{"formula": "cubic In3MgCo", "sg": "Pm-3m", "xc": "HSE06", "density of states within about 0.2 eV of the Fermi energy [states/eV per atom]": 0.362}
{"formula": "Zr2CoGe", "sg": "P21/m", "case": "+1% biaxial strain in the (010) plane", "xc": "r2SCAN", "volume [Å³ per atom]": 18}
{"formula": "monoclinic SnCdAg2Se2Te2", "sg": "C2", "xc": "PBEsol", "wavenumber of the lowest-lying optical phonon at the Brillouin zone centre (negative if imaginary) [cm⁻¹]": 28.14}
{"formula": "hexagonal FeS (iron monosulfide)", "sg": "P-6m2", "case": "lattice fixed to that of TiS", "xc": "MS-PBEl", "magnetic moment [μB/atom]": 1.9}